First-principles data

At the r2SCAN level, aluminate sodalite Sr<sub>4</sub>Al<sub>6</sub>O<sub>12</sub>S (absolute temperature 300 K) shows a cutoff frequency for 50% of the phonon heat transport in 100 nm grains of 118 cm⁻¹ and a cutoff frequency for 90% of the phonon heat transport in 100 nm grains of 504 cm⁻¹.

At the r2SCAN+rVV10 level, tetragonal Ca<sub>3</sub>Cu<sub>2</sub>O<sub>4</sub>Br<sub>2</sub> (#139) (absolute temperature 300 K) shows a cutoff frequency for 50% of the phonon heat transport in 100 nm grains of 123 cm⁻¹ and a cutoff frequency for 90% of the phonon heat transport in 100 nm grains of 329 cm⁻¹.

According to r2SCAN+rVV10, HfS3 (P21/m) (at 300 K) has a median mean free path Λ of thermal energy carriers of 97 nm, a median phonon group velocity (heat-carrying modes) of 2.5 km s⁻¹ and a median relaxation time of heat-carrying phonons of 31 ps.

Measurements on Dy3GaS6 (Cmc21) find a density of 5.58 g/cm³ (orthorhombic, X-ray density). At the r2SCAN level, Dy3GaS6 (Cmc21) (remark: 4f levels left out) shows an energy above hull (E<sub>hull</sub>) of 0.0 meV atom⁻¹ and a crystallographic density D<sub>x</sub> of 5.47 g/cm³.

According to r2SCAN + SOC, p-type carriers in chalcopyrite ZnGeN<sub>2</sub> has a Seebeck coefficient at 300 K and a carrier concentration of 1e+18 cm⁻³ of 527 μV K⁻¹, a Seebeck coefficient at 300 K and a carrier concentration of 1e+19 cm⁻³ of 338 μV K⁻¹, a Seebeck coefficient at 300 K and a carrier concentration of 1e+20 cm⁻³ of 190 μV K⁻¹ and a Seebeck coefficient at 300 K and a carrier concentration of 1e+21 cm⁻³ of 89 μV K⁻¹.

At the r2SCAN level, hilgardite-1A (Ca<sub>2</sub>B<sub>5</sub>O<sub>9</sub>Cl·H<sub>2</sub>O) shows a largest thickness-shear coupling k² of 4.7 %, a largest effective transverse piezoelectric coefficient of a clamped film of 0.50 C/m2 and an energy-harvesting figure of merit FOM_max of 3.7 GPa.

According to r2SCAN + SOC, CuZn3InS5 (P1) (remark: The undoped crystal's own electrons and holes change the coefficient by 10 μV/K or more up to 10¹⁸ per cm³ at 900 K, and the second set's often at heavier doping and lower temperature too. Those values hang on the gap, and on giving electrons and holes the same relaxation time. r2SCAN usually makes a gap too narrow. HSE06 gives these bands a gap of 2.18 eV) has a 900 K thermoelectric power (TEP) without doping of -650 μV K⁻¹.

According to r2SCAN+rVV10, Sr3CaTe4 (Cmmm) (at 300 K) has a phonon frequency below which 50% of the heat is carried of 50 cm⁻¹ and a phonon frequency below which 90% of the heat is carried of 90 cm⁻¹.

According to r2SCAN + SOC, conduction-band electrons in tetragonal CaGaN (#129) (remark: The undoped crystal's own electrons and holes change the coefficient by 10 μV/K or more up to 10²¹ per cm³ at 300 K, up to 10²¹ at 600 K and up to 10²¹ at 900 K, and the second set's often at heavier doping and lower temperature too. Those values hang on the overlap, and on giving electrons and holes the same relaxation time. r2SCAN can close a real gap. HSE06 gives these bands no gap) has a Seebeck coefficient at 300 K and a carrier concentration of 1e+18 cm⁻³ of -6 μV K⁻¹, a Seebeck coefficient at 300 K and a carrier concentration of 1e+19 cm⁻³ of -5 μV K⁻¹, a Seebeck coefficient at 300 K and a carrier concentration of 1e+20 cm⁻³ of -5 μV K⁻¹ and a Seebeck coefficient at 300 K and a carrier concentration of 1e+21 cm⁻³ of -5 μV K⁻¹.

According to r2SCAN, RbAl(SO4)2 (P-3m1) (remark: has imaginary modes) has a maximum imaginary frequency in the phonon spectrum (given as negative) of -139 cm⁻¹, a maximum phonon frequency of 1316 cm⁻¹ and a maximum ω<sub>LO</sub>(Γ) of 1315 cm⁻¹.

At the r2SCAN + SOC level, p-type carriers in tetragonal AgAlSiTe<sub>4</sub> (#82) shows a Seebeck coefficient at 900 K and a carrier concentration of 1e+18 cm⁻³ of 689 μV K⁻¹, a Seebeck coefficient at 900 K and a carrier concentration of 1e+19 cm⁻³ of 498 μV K⁻¹, a Seebeck coefficient at 900 K and a carrier concentration of 1e+20 cm⁻³ of 309 μV K⁻¹ and a Seebeck coefficient at 900 K and a carrier concentration of 1e+21 cm⁻³ of 145 μV K⁻¹.

According to r2SCAN, orthorhombic La<sub>2</sub>ThS<sub>5</sub> (#62) has a maximum phonon frequency of 337 cm⁻¹, a maximum ω<sub>LO</sub>(Γ) of 337 cm⁻¹, a phonon band center of 176 cm⁻¹, a Debye temperature θ<sub>D</sub> from the average phonon frequency of 338 K, a maximum phonon gap width Δω<sub>max</sub> of 0 cm⁻¹ and a zero-point energy (ZPE) of 32.7 meV atom⁻¹.